According to PBEsol, Ag4Zn5 (100) in No. 139 (12.4 Å slab) has a work function of 4.25 eV.